DFT results

Task: estimate the transition-state theory on r2SCAN+rVV10 result for HfCl4 adsorbed on a full inhibitor layer of acetic acid (bound by AcOH → C2H3O2* + ½ H2; 6.7 per nm²), less one molecule per cell, on bare Cu(111) (1.48 nm² cell) (remark: not checked against measurements; the inhibitors move aside, over an unknown barrier; with estimated vibrations).
Answer: Arrhenius activation energy for molecular desorption (250 °C) 2.22 eV, log10 of the pre-exponential for desorption of the adsorbed molecule without reaction, in s⁻¹, at 250 °C 16.8, log10 of the rate constant for non-dissociative desorption in s⁻¹ at 150 °C -9.6, log10 of the rate constant for non-dissociative desorption in s⁻¹ at 250 °C -4.6 and log10 of the rate constant for non-dissociative desorption in s⁻¹ at 350 °C -1.1

Task: estimate the PBEsol + Boltzmann transport with a constant mean free path result for Rh2B (Pnma) (r2SCAN cell and atomic positions, with c > a > b) (remark: not checked against measurements).
Answer: three-axis-averaged transverse orbital Δρ/ρ(0) at Bℓ = 100 T nm (ℓ the mean free path) 2.7 %, three-axis-averaged transverse orbital Δρ/ρ(0) at Bℓ = 1000 T nm (ℓ the mean free path) 54 %, orbital LMR at B × MFP = 100 T nm (mean of three axes) 1.3 % and orbital LMR at B × MFP = 1000 T nm (mean of three axes) 19 %

Q: What does r2SCAN+rVV10 give for an antiparallel bilayer of WSi2N4 with its upper layer shifted 5/12 of the cell's long diagonal from AbBcBbA AcCbCcA stacking (sites lettered from the bottom, anions in capitals, AbBcBbA BaAcAaB is at 1/3) (remark: not checked against measurements)?
A: The energy relative to AbBcBbA BaAcAaB stacking is 14.29 meV per unit cell and the interlayer distance between facing atomic planes is 2.972 angstrom.

Q: What does ωB97X-D3(BJ) give for gaseous (SiMeCl2)2 (name: 1,1,2,2-tetrachloro-1,2-dimethyldisilane)?
A: The zero-point vibrational energy (ZPVE) is 2.262 eV.

Task: estimate the HSE06 result for O vacancy near the amorphous ZrO2/amorphous Al2O3 interface (a-Al2O3 side, 2.0 Å from interface 2, local coordination 3 Al + 1 Zr) (remark: one site in one model; a metastable level; includes a wider rearrangement of the stack; not converged with the cell's size; this method missed its lab check; includes rebonding).
Answer: vertical trap level ET − EV(a-ZrO2) for charge 0 → +1 1.36 eV, relaxation energy after the vertical transition from charge 0 to +1 2.03 eV and mass-weighted atomic displacement on charge capture or emission, ΔQ (+1/0) 16.4 amu^½ Å

Task: estimate the ωB97M-V//ωB97X-D3(BJ) result for the dissociation of gaseous InF2(NH2)⁻ into InF2 and NH2⁻ (remark: not checked against measurements).
Answer: E_diss at 0 K 3.88 eV

Q: What does HSE06 on r2SCAN geometries give for the stacking fault with Zhdanov notation (1,2) on (0001) in silicon carbide (P63mc) (4H polytype, Zhdanov notation read towards the Si face) (remark: not checked against measurements)?
A: The planar fault energy is 13.4 mJ/m².

Task: estimate the rev-vdW-DF2 result for gaseous GaC7ClH18N2, the monomer of Ga2(C7H17N2)2Cl2H2 (C7H17N2 has SMILES CN(C)CC(C)(C)C[NH-]) (from the crystal with space group P21/c, 2 formula units per primitive cell).
Answer: dipole moment 4.76 D

Task: estimate the HSE06 ΔSCF on r2SCAN+rVV10 geometries result for a surface Mg atom (bonded to 5 O, and to N of the adsorbate; 0.1 Å above the adsorbate-free surface's top heavy atom) beside intact adsorbed HNMe2 on bare MgO(100) (coverage 0.71 per nm²).
Answer: Mg 2p3/2 binding energy shift relative to the substrate peak 0.42 eV

Q: What does r2SCAN+rVV10 give for a vacuum-separated Hf0.5Zr0.5O2 (-111) slab containing 5 cation layers and constructed from the monoclinic structure (space group P21/c) (alternating Hf/Zr planes, under +3% in-plane biaxial strain, no adsorbates) (remark: the same calculation in HSE06 missed its lab check; the k-mesh can miss a band edge)?
A: The E_vac − E_VBM(bulk) averaged over both surfaces is 7.03 eV.

Q: What does transition-state theory on rev-vdW-DF2//r2SCAN+rVV10 (no better than guessing on published processes) give for the initial uptake of tricarbonyl(trimethylenemethane)ruthenium after the inhibitor trimethoxy(propyl)silane (100 Pa; a full layer wherever it stays) on Si(100)-(2×1), with one H on each dimer atom versus amorphous SiO2 with 4.1 OH per nm² (precursor at 10 Pa) (remark: this method missed its lab check on sticking probabilities; first steps on ideal surfaces, not a film's selectivity; one patch of a glass that a learned potential made; the limits are for a further step that takes 1 s or no time; the reference surface relaxed to a lower form; the slab has a lower form; this approach missed its lab check on selectivity; uptake on H-terminated Si is rough)?
A: The lower-bound log10 uptake selectivity (rate on H-terminated Si over rate on SiO2) at 250 °C is -6.9, the lower-bound log10 uptake selectivity (rate on H-terminated Si over rate on SiO2) at 350 °C is -6.5, the upper bound on log10 of the ratio of the uptake rate on H-terminated Si to that on SiO2 at 250 °C is -4.6 and the upper bound on log10 of the ratio of the uptake rate on H-terminated Si to that on SiO2 at 350 °C is -1.4.

Q: What does r2SCAN-D4//ωB97X-D3(BJ) give for the electron-induced loss of a singly charged hydrogen cation from gas-phase BH3(NH3) leaving neutral BH2(NH3) and 2 free electrons (remark: not checked against measurements)?
A: The thermochemical threshold Eth(0 K) is 17.71 eV.

Q: What does HSE06-D3(BJ)//r2SCAN+rVV10 give for the etch step (*O)SiF3 + CH3F(g) → *OCH3 + SiF4(g) (CH3F breaking the last Si-O back bond; once the site has reacted with 2 HF) on (101) surface of α-cristobalite SiO2 with a single-silanol density of 4.9 nm⁻² (supercell cross-section 1.63 nm²) (remark: r2SCAN+rVV10 missed its lab check on barriers; a higher saddle may lie on the way; the saddle covers only a later part of the step)?
A: The energy barrier from the adsorbed reactants to the transition state is 2.82 eV and the energy of the transition state with respect to the infinitely separated reactants is 2.49 eV.

Q: What does r2SCAN on r2SCAN+rVV10 geometries give for intact adsorbed thiophene on bare (100)-oriented silicon surface with asymmetric dimers in a primitive (2×2) pattern (0.85 nm⁻² coverage)?
A: The ΔE_vac (adsorbate-covered minus adsorbate-free surface) is -0.44 eV.

Task: estimate the r2SCAN result for a Ga atom (bonded to 4 O and 1 H; to 5 O without the defect; 1.86 Å from the defect) at interstitial H (charge -1; as H on metal; nearest metals Zn at 1.7 Å, Ga at 1.9 Å, Zn at 2.6 Å, Ga at 2.9 Å and In at 3.0 Å) in amorphous In-Ga-Zn oxide (In:Ga:Zn = 1:2:1) (remark: not checked against measurements; a learned potential made the glass; usually not the lowest form at this charge; includes a lasting rearrangement of the glass; without the cell's charged background, about 0.2 eV higher per unit of positive charge; with the core hole its sign may differ).
Answer: initial-state Ga 1s core-level shift (CLS) from the mean Ga binding energy in the defect-free film -0.41 eV and Ga 1s binding energy shift in the initial-state approximation, relative to the same atom without the defect -0.13 eV

Q: What does optB88-vdW//rev-vdW-DF2 give for the splitting of adsorbed C2H5 into adsorbed CH3CH and one hydrogen adatom on the nitrogen-terminated (10-11) plane of epsilon-phase TaN (remark: the same calculation in rev-vdW-DF2 missed its lab check)?
A: The Ea from the adsorbed reactant is 0.78 eV.

Q: What does RPBE ΔSCF on r2SCAN+rVV10 geometries give for an O atom (bonded to C, and to Si and Ti of the surface) of intact adsorbed CoCp(CO)2 on clean C54-TiSi2(001) (0.64 nm⁻² coverage) (remark: its lab check passed, but had no case like this; the thin slab distorts; the surface is metastable, as it has a lower form; at best metastable, as a reacted form is lower; a bond of the surface opens)?
A: The O 1s BE (vs. EF, one-point calibration to experiment) is 531.62 eV.

Task: estimate the r2SCAN result for substitutional magnesium on the gallium site (Mg_{Ga}) in zinc-blende gallium antimonide (F-43m) (charge state -1).
Answer: d_Mg–Sb (4 nearest Sb) 2.74 angstrom and harmonic magnesium–antimony stretch constant for the 4 closest antimony atoms 4.6 eV/Å²

Task: estimate the HSE06 result for substitutional potassium on the indium site (K_{In}) in ordered In0.125Al0.875N (Cm) (chemically ordered alloy) (remark: this charge state isn't settled).
Answer: K–N nearest-neighbour bond length for charge -2 2.34 angstrom and K displacement from the ideal lattice site, charge state -2 0.17 angstrom

Task: estimate the LDA result for rock salt AlN with In on 8.33% of the cation sites (stress-free, one quasi-random Al44In4N48 cell) (remark: the same calculation in r2SCAN+rVV10 missed its lab check).
Answer: energy difference from the wurtzite phase, E − E_wurtzite 309.4 meV per formula unit

Q: What does r2SCAN+rVV10//rev-vdW-DF2 give for the reaction Al(C2H5)2(EtCp)* → Al(C2H5)2* + (EtCp)* on Al-terminated RuAl(100) (remark: this method puts whole depositions too far uphill)?
A: The reaction energy with each species adsorbed separately is 0.04 eV.

Task: estimate the r2SCAN result for molecular N2 trapped interstitially in an amorphous In/Ga/Zn oxide, In:Ga:Zn = 3:2:1 (defect charge 0, in molecular form as N2, without metal–nitrogen bonding) (remark: a learned potential made the glass).
Answer: N–N bond distance 1.096 angstrom, highest harmonic LVM wavenumber of the defect in a rigid host 2352 cm⁻¹ and mean Bader atomic charge QB of the specified N atoms -0.06 e

Task: estimate the r2SCAN result for substitutional tungsten on the gallium site (W_{Ga}) in β-gallium oxide (C2/m) (charge-state-specific ground-state geometry) (remark: not checked against measurements).
Answer: charge-state transition level (+1/+2) referenced to the VBM 2.27 eV, pressure dependence of the (+2/+1) level above EV, d(ET − EV)/dP 5 meV/GPa and rate of change with pressure of EC − ET for the (+2/+1) level 40 meV/GPa

Q: What does RPBE give for Os2LaSi2 (I4/mmm) (remark: not checked against measurements)?
A: The aa component of the squared intraband plasma frequency, (ħω_p,aa)² is 11.7 eV² and the cc component of the squared intraband plasma frequency, (ħω_p,cc)² is 27.5 eV².

Q: What does ωB97M-V//ωB97X-D3(BJ) give for gaseous Ta(SiCl3)Cl4 (name: tetrachloro(trichlorosilyl)tantalum)?
A: The Ta 5d character of the added electron's orbital after structural rearrangement of the anion is 71 %, the Cl 3p character of the added electron's orbital after structural rearrangement of the anion is 23 %, the part of the additional electron's orbital in the structurally rearranged anion not attributable to the isolated atoms' occupied shells is 6 % and the spatial extent (rms radius) of the excess-electron orbital in the anion at its rearranged geometry is 1.7 angstrom.

Task: estimate the r2SCAN+rVV10//rev-vdW-DF2 result for PF3 adsorbed on Ir(111) (cell cross-section 1.03 nm^2).
Answer: integral adsorption energy per adsorbate at 6.8 nm⁻² (negative if bound) -1.87 eV

Q: What does DLPNO-CCSD(T)/CBS//B3LYP-D4 plus ωB97M-V/SMD solvation give for the aqueous cleavage of the Si-Si bond of SiH2(SiH3)-SiH3 (a cluster model of silicon) by HF with HCl (3 further explicit waters, etchant at 1 mol/L, its parts already together, direct path with no adduct) (remark: this method missed its lab check; a structure keeps a stray imaginary mode)?
A: The Gibbs free energy of the reactant complex relative to the separated reactants at 25 °C is 33.4 kJ/mol.

Q: What does DLPNO-CCSD(T)/CBS//B3LYP-D4 plus ωB97M-V/SMD solvation give for the H2O2 + In(OH)2(SbH2)(H2O) reaction yielding H2O + In(OH)2(OSbH2)(H2O) in water (1 M in pure H2O, no dissociation, no explicit solvent waters) (remark: checked against only a few measurements)?
A: The reaction Gibbs energy ΔrG at 25 °C is -299.5 kJ/mol.

Q: What does r2SCAN+rVV10//rev-vdW-DF2 give for CH2C* + O* → CHC* + OH* on Mo(111) (remark: not checked against measurements)?
A: The reaction energy with each species adsorbed separately is -0.18 eV.

Q: What does r2SCAN + Boltzmann transport with a constant mean free path give for A15 OsNb3 (r²SCAN geometry) (remark: not checked against measurements)?
A: The three-axis-averaged transverse orbital Δρ/ρ(0) at Bℓ = 100 T nm (ℓ the mean free path) is 1.4 %, the three-axis-averaged transverse orbital Δρ/ρ(0) at Bℓ = 1000 T nm (ℓ the mean free path) is 49 %, the orbital LMR at B × MFP = 100 T nm (mean of three axes) is 0.74 % and the orbital LMR at B × MFP = 1000 T nm (mean of three axes) is 16 %.

Q: What does RPBE//rev-vdW-DF2 give for CH3C(O)CHC(CH2)O adsorbate on PtSi(011) with Si termination, indexed with axes b < a < c (remark: the same calculation in rev-vdW-DF2 missed its lab check)?
A: The E_f [CH4(g)/H2O(g)/H2(g) reference] is 5.56 eV.

Task: estimate the r2SCAN result for an In atom (bonded to 6 O; 3.46 Å from the defect) at interstitial H (charge +1; as a hydroxyl; nearest metals In at 2.6 Å, In at 2.6 Å, In at 2.6 Å, In at 3.1 Å and In at 3.5 Å) in In2O3 in the amorphous phase (remark: not checked against measurements; a learned potential made the glass; without the cell's charged background, about 0.2 eV higher per unit of positive charge; with the core hole its sign may differ).
Answer: initial-state In 1s core-level shift (CLS) from the mean In binding energy in the defect-free film -0.01 eV and In 1s binding energy shift in the initial-state approximation, relative to the same atom without the defect -0.03 eV